Calculated properties

am-Ga₂O₃, Ga atom (bonded to 4 O; 3.43 Å from the defect) at an O vacancy holding one H (charge -1; as H on metal; the missing O was bonded to 3 Ga; nearest metals Ga at 1.4 Å, Ga at 1.7 Å, Ga at 2.1 Å, Ga at 3.1 Å and Ga at 3.5 Å)
functional: DFT-r2SCAN
remark: such values missed their lab check; a learned potential made the glass; metals trap two of the electrons
⁷¹Ga quadrupolar coupling constant C_Q: 9.7 MHz
quadrupolar asymmetry: 0.70

amorphous In-Ga-Zn-O (In:Ga:Zn = 3:2:1), In atom (neighbours O at 2.04, 2.10, 2.10 and 2.23 Å; H at 1.89 Å; nearest metal In at 3.14 Å; 1.89 Å from the defect) at an O vacancy holding one H (charge +1; as H on metal; the missing O was bonded to 4 In; nearest metals In at 2.0 Å, In at 2.2 Å, In at 2.2 Å, In at 2.3 Å and Ga at 3.3 Å)
functional: LAK ΔSCF on r²SCAN geometries
remark: not checked against measurements; a learned potential made the glass; without the cell's charged background, about 0.2 eV higher per unit of positive charge
In 3d core-level binding energy shift relative to the In average in the defect-free film: 0.16 eV

ZnInGaO₄ (zinc indium gallium oxide) in R3m, Re dopant on an In site, ordered model, charge +1, 3 unpaired electrons, no free-carrier scattering, 1e20 defects/cm³, averaged over directions
functional: PBEsol (partly with r²SCAN force constants) + T-matrix and Boltzmann transport
remark: the same calculation in r2SCAN missed its lab check on dopants that give free carriers; the defect's scattering is probably a little low; leaves out scattering by the defect's spin or reorientation; the real, disordered material conducts heat much less well
κ_lat(200 K): 35.6 W/(m K)
κ_lat(400 K): 15.1 W/(m K)
κ_lat(600 K): 9.63 W/(m K)

reaction TaCp(NH)* → Ta(NH)* + (Cp)* on N-terminated ε-TaN(10-11)
functional: harmonic transition-state theory on r²SCAN+rVV10//rev-vdW-DF2
remark: the same calculation in rev-vdW-DF2 missed its lab check on barriers; the saddle has no imaginary mode on a rigid slab; a much lower path may exist
log10 of the rate constant of the forward reaction in s⁻¹ at 200 °C: -17.1
log10 of the rate constant of the forward reaction in s⁻¹ at 300 °C: -12.0
log10 of the rate constant of the forward reaction in s⁻¹ at 400 °C: -8.4
common logarithm of the rate constant of the back reaction in s⁻¹ per site, at 300 °C and unit coverages: -4.8

tetragonal (P42/nmc) ZrO₂:Zn with Zn at a cation-site fraction of 3.12% and compensating V_O at an O-site fraction of 1.56%, clamped to the polar phase's (111) plane at 0% biaxial strain, in its own lowest orientation, one quasi-random Zr31ZnO63 cell
functional: DFT-r2SCAN
remark: the same calculation in r2SCAN+rVV10 missed its lab check
relative energy with respect to the ferroelectric Pca2_1 film: 17.2 meV per formula unit

cubic In₂O₃, defect pair of a C dopant on an O site and interstitial H, net spin 0 μB at charge +3 and 1 μB at charge +2, in a metastable form at charge +3
functional: DFT-HSE06
remark: it has rearranged away from the named sites; one charge is never the lowest (negative U); the host also self-traps holes; such energies were too low in their lab check
vertical optical emission energy, defect to valence band, charge +2 before capture: 0.15 eV

CH₃CH₂I* → CH₂CH₂I* + H* on Ru(0001) precovered with 4.9 I/nm², 1.02 nm² cell
functional: r²SCAN+rVV10//rev-vdW-DF2
remark: the same calculation in rev-vdW-DF2 missed its lab check on clean surfaces' barriers; an adsorbed state may be short-lived
reverse reaction barrier with respect to separately adsorbed products: 0.59 eV

hafnon (HfSiO₄), defect pair of a P dopant on a Si site and a Ti dopant on a Hf site, in its lowest form at each charge
functional: DD-r²SCAN
remark: not checked against measurements
lowest eigenvalue of the elastic dipole tensor in charge state +1, with the Fermi level at the VBM (positive for lattice expansion): -14.0 eV
intermediate principal value of the elastic dipole tensor (positive = expansive) for charge state +1, Fermi level at the VBM: -13.2 eV
most positive principal value of the elastic dipole tensor for charge state +1, Fermi level pinned at the VBM (positive for an expansive defect): -13.1 eV

gaseous TaF3Cl2, name: dichlorotrifluorotantalum
functional: binary-encounter-Bethe (BEB) theory on G0W0 levels//ωB97X-D3(BJ)
remark: not checked against measurements
maximum total electron ionization cross section σ_max: 13.3 Å²
position of the maximum in the electron ionisation cross-section: 90 eV

rs-SrO (16-f.u. supercell, 4 Sr replaced with Ba), one quasi-random cell, stress-free, space group P1, pseudocubic axes a ≤ b ≤ c
functional: DFT-PBEsol
remark: the same calculation in PBEsol on the r2SCAN+rVV10 structure missed its lab check
aa component of the electronic dielectric tensor: 3.99
b-axis optical permittivity: 3.99
high-frequency dielectric constant along c: 4.00

adsorbate-free Ag(111) surface, ordered monolayer of the phosphonic acid C12H24F3O3P (R-PO(OH)2 → RPO3H* + ½ H2, R = 12,12,12-trifluorododecyl)
functional: r²SCAN+rVV10 on rev-vdW-DF2 geometries
remark: not checked against measurements; a small difference, which magnifies errors
incremental reaction energy per added molecule (3.47 → 3.97 nm⁻², negative if exothermic): -3.2 eV
incremental reaction energy per added molecule (3.97 → 4.63 nm⁻², negative if exothermic): -2.2 eV

bare W(110) slab, C atom (in C8H21N2Si; bonded to 2 H, N and C; C-N 1.46 Å, C-C 1.52 Å; one of 2 alike) of reacted SiH2(NEt2)2 (split into C8H21N2Si (on W) and H (on W)), coverage 0.67 per nm²
functional: PBEsol ΔSCF on r²SCAN+rVV10 geometries
remark: its lab check passed, but had no case like this; other products may be lower; the hole is probably overscreened in this small cell; a charge-transfer final state, so the main line may lie higher
C 1s binding energy (referenced to the Fermi level, calibrated to one measured line): 285.97 eV

zinc-blende GaP in F-43m, O on P's site next to a vacancy of Ga, charge 0, spin 1, about C3v symmetry
functional: DFT-HSE06
remark: such values missed their lab check; not corrected for spin contamination
ZFS parameter D (spin-spin only): 804 MHz
magnitude of the zero-field splitting parameter E (spin-spin contribution only): 0.00 MHz

thermal Rh ALD recipe on Rh(211) with Rh(HFAC)(CO)₂ dosed first and B₂H₆ second, doses: 10 Pa for 2 s then 100 Pa for 10 s, with 5 s purges, hfac: hexafluoroacetylacetonate
functional: a mean-field microkinetic model on optB88-vdW//rev-vdW-DF2 (worse than guessing on published processes)
remark: this model missed its lab check; every site acts as a step edge in the model; the precursor already loosens a ligand as it lands; the model has no sink for the precursor's carbon, so any that stays limits growth; saturation is unsure, as dense layers rebuild the surface; no growth of Rh, with solid B13C2 favoured; that may be false, as this functional puts deposition too far uphill
net Rh atom uptake per ALD cycle at 100 °C: 0.00 atoms/nm²

prereaction complex for the ligand exchange PtF₆(g) + BCl₃(g) → PtClF₅(g) + BCl₂F(g), triplet
functional: PBE0-D3(BJ)//ωB97X-D3(BJ)
remark: not checked against measurements; strong spin-orbit coupling is left out
enthalpy change from the free reactants at 298 K: -94.3 kJ mol⁻¹

Pt(111)/wz-AlN(0001)/Pt(111) heterostructure under short-circuit conditions, 8 cation planes thick, fcc Pt strained to fit the film, abrupt single-domain model, with 1/3 H added for each outermost cation at its top interface, polarized away from the top interface
functional: PBEsol on r²SCAN+rVV10 geometries
remark: not checked against measurements; an electrode reconstructed
out-of-plane electric field in the film (negative when opposite to the polarization): 0.5 MV/cm